DFT results

* InP (F-43m), recoil event initiated on the indium sublattice, primary knock-on atom with 4 bonds to P, initial kinetic energy 14.3 eV, directed along [0.34 0.92 -1], 49° from head-on with a bonded neighbor, aimed 1.0 Å wide of the In atom 4.0 Å ahead, one 144-atom simulation at 0 K: r²SCAN molecular dynamics kinetic energy of the primary knock-on atom at 7.5 fs 13.83 eV, kinetic energy of the primary knock-on atom at 9.83 fs 13.54 eV, kinetic energy of the primary knock-on atom at 14.58 fs 12.81 eV, kinetic energy of the primary knock-on atom at 21.98 fs 11.61 eV, kinetic energy of the primary knock-on atom at 35.14 fs 9.78 eV, kinetic energy of the primary knock-on atom at 49.75 fs 7.23 eV
* SiO2, recoiling Si atom, α-quartz structure, bonded to 4 O, 180-atom cell at 0 K, kicked along [-0.41 0.18 0.24 -1], 51° from pointing at a bonded neighbour, on a line that passes 1.2 Å from the O atom 1.1 Å ahead, one trajectory after a recoil of 32.6 eV: r²SCAN molecular dynamics kinetic energy of the primary knock-on atom at 3.76 fs 27.34 eV, kinetic energy of the primary knock-on atom at 5.31 fs 24.50 eV, kinetic energy of the primary knock-on atom at 7.77 fs 21.84 eV, kinetic energy of the primary knock-on atom at 11.35 fs 19.26 eV, kinetic energy of the primary knock-on atom at 16.16 fs 14.99 eV, kinetic energy of the primary knock-on atom at 25.31 fs 5.47 eV